Calculated properties

Calculations on the band of the torsion of CH3 bonded to N (mixed with the skeletal bend at Hf bonded to three N and Si; motion of the slab's own bonds; 4 modes per cell) at the reacting site after the step Si-H* + Hf(NMe2)4 → Si-Hf(NMe2)3* + HNMe2 on Si0.5Ge0.5(100)-(2×1), with one H on each dimer atom (1.2 nm² cell) with r2SCAN+rVV10 (remark: one random arrangement of the alloy; the product may have lower forms) yield a share of the named motion in the band of 47 %. Calculations on tantalum incorporated on the yttrium sublattice (Ta_Y) in trigonal YOF with DD-RSH-CAM yield an emission width at 300 K (hole capture at charge +1) of 0.85 eV. Calculations on CaZrO₃ in its perovskite form (orthorhombic Pnma, fully relaxed, pseudocubic setting with a ≤ b ≤ c) with DFT-LDA (remark: this method missed its lab check) yield a lattice constant a of 3.948 Å, a lattice constant b of 3.959 Å, a lattice constant c of 3.959 Å and a volume per formula unit of 61.83 Å³. Calculations on an O atom (bonded to 3 In and 1 Zn; 3.32 Å from the defect) at interstitial H (charge -1; as H on metal; nearest metals Zn at 1.7 Å, Zn at 1.8 Å, In at 2.6 Å, In at 2.9 Å and Ga at 3.0 Å) in amorphous oxide with a metal composition of In:Ga:Zn = 5:1:6 with LAK on r2SCAN geometries (remark: such values missed their lab check; a learned potential made the glass; usually not the lowest form at this charge) yield a quadrupole coupling C_Q of ¹⁷O of -2.41 MHz.